B2GP-PLYP-D3(BJ)//ωB97X-D3(BJ) predicts that the gas-phase ion-pair formation e⁻ + WF₆(thf) → WF₅(thf)⁺ + F⁻ + e⁻ (thf: tetrahydrofuran) (remark: not checked against measurements) has a thermodynamic threshold energy at 0 K of 7.94 eV. r2SCAN meta-GGA predicts that polar o-HfO₂ with 6.25% of the cations replaced by Sc and 1.56% of the O sites left vacant as compensation (clamped to the polar phase's (001) plane at +2% biaxial strain, in its own lowest orientation, one quasi-random Hf30Sc2O63 cell) (remark: not checked against measurements) has a shortest pseudocubic lattice parameter of 4.978 Å, an intermediate edge length of the pseudocubic cell of 5.130 Å and a longest pseudocubic lattice parameter of 5.345 Å. RPBE//rev-vdW-DF2 gives a single H atom bound to the Ni/Si-terminated NiSi(111) slab already bearing 5.2 I adatoms per nm² (1.16 nm² cell) (remark: the same calculation in rev-vdW-DF2 missed its lab check on clean surfaces) a formation energy relative to H₂(g) of 0.04 eV and a change in adsorption energy relative to the clean surface (positive = weaker binding) of 0.57 eV. DFT (PBEsol) predicts that the band of the symmetric C-H stretch of CH3 bonded to N (the higher in wavenumber of 2 such; 3 modes per cell) at the reacting site after the step N-H* + Hf(NMe2)4 → N-Hf(NMe2)3* + HNMe2 on β-Si3N4(10-10) with 4.5 NH2 and 4.5 NH per nm² (1.3 nm² cell) (remark: not checked against measurements; the product may have lower forms; rough, from few k-points) has an in-plane IR intensity per cell (x + y) of 310 km/mol. ωB97M-V/SMD//B3LYP-D4 gives the third intermediate in the aqueous cleavage of the Si-Si bond of SiH2-Si on an edge of a ten-atom cage cut from silicon and capped with H, as on a (100) face (a cluster model of silicon) by NH2O⁻ (3 further explicit waters, etchant at 1 mol/L, associative path; at this point: with the bond broken and a new group on the center) an intrinsic atomic orbital (IAO) charge on the Si center of 0.84 e and an IAO charge q(Si) of the leaving atom of -0.41 e. harmonic transition-state theory on RPBE//rev-vdW-DF2 gives the reaction CH3CH2CCHCHCHCH* → CH3CH2CCHCCHCH* + H* on Co/Si-terminated CoSi2(110) a log10 k_fwd (s⁻¹) at 200 °C of 11.5, a log10 k_fwd (s⁻¹) at 300 °C of 11.9, a log10 k_fwd (s⁻¹) at 400 °C of 12.2 and a log10 of the reverse rate coefficient in s⁻¹ per surface site at 300 °C, for unit coverages of the reacting species of 4.1. HISS predicts that arsenic vacancy near the HfO₂/GaAs(110) interface (0.9 Å into the GaAs from interface 1, the upper (110) face of GaAs against HfO2, at a site bonded to 3 Ga + 1 Hf, Fermi level at the VBM of GaAs, against grey As) (remark: one site in one model; the defect moves or rebonds away from this site; includes a wider rearrangement of the stack; not converged with the cell's size; not checked against measurements) has a formation energy, charge state -2 of 4.60 eV and a formation energy, charge state -3 of 5.74 eV. DFT (PBEsol) gives anatase-phase TiO₂ in which 1 Be and 1 W replace Ti atoms in a cell of 16 formula units (lowest arrangement found, stress-free, space group P1, the ideal anatase cell's axes a ≤ b) (remark: not checked against measurements) a lattice constant a of 3.768 Å, a b of 3.798 Å, a unit-cell edge length c of 9.496 Å, a V per formula unit of 33.96 Å³ and a maximum angular distortion of the unit cell from 90° of 0.7 degrees. HSE06-D3(BJ)//r²SCAN+rVV10 gives the reaction In(CH3)2* → InCH3* + CH3* (decomposition of an adsorbed fragment; the group's CH3 moves to a surface In atom that is bonded to its site, and its In atom bonds to a surface In atom that is bonded to its site) at two bonded surface atoms (In-CH3 and P-In(CH3)2) on otherwise uncovered (110) surface of InP (1.47 nm² cell) (remark: r2SCAN+rVV10 missed its lab check on barriers; the surface rearranged as it relaxed) an activation energy relative to the initial point of the path of 0.61 eV and a reverse activation barrier Ea(rev) of 0.56 eV. r2SCAN meta-GGA predicts that V_O–N complex near the a-HfO₂/a-InGa₃Zn₂O₈ interface (0.1 Å into the amorphous HfO2 from interface 2) (remark: one site in one model; a metastable level in HSE06; the glass itself may hold the carrier; the defect moves or rebonds away from this site; includes a wider rearrangement of the stack; the same calculation in HSE06 missed its lab check) has a +3/+2 CTL referenced to the VBM of amorphous InGa₃Zn₂O₈ of 1.14 eV. optB88-vdW//rev-vdW-DF2 gives the reaction (CH₃)₃CNH₂* → CH₃C(CH₂)(CH₃)NH₂* + H* on Ru(0001) precovered with 2.9 TMM per nm² (1.02 nm² cell, tmm: trimethylenemethane) (remark: the same calculation in rev-vdW-DF2 missed its lab check on clean surfaces' barriers; it binds differently on the clean surface) a transition-state energy relative to that on the clean surface, both referenced to the gas phase of 1.43 eV. PBEsol on HSE06 geometries predicts that Mn on Ga's site next to a vacancy of N in wurtzite GaN (space group P63mc) (charge +3, spin 2, about Cs symmetry, nucleus: Ga with 4 N at 1.92 to 1.99 Å, 3.13 Å from the atom with the most spin, mean of 2 alike) (remark: the sign means little, as η is near 1) has a nuclear quadrupole coupling constant (NQCC) of gallium-69 of 15.5 MHz.